r²SCAN run on ruthenium monophosphide (RuP) [Pnma] finished: largest atomic moment = 0.26 μB, magnetisation = 0.00 T, size of the spin polarisation at Fermi level = 0.0 %, lead of parallel spins over the best other order = -8 meV per magnetic atom
r²SCAN run on As2Ca2Mn [Cmc21] finished: largest atomic moment = 4.04 μB, magnetisation = 0.00 T, lead of parallel spins over the best other order = -113 meV per magnetic atom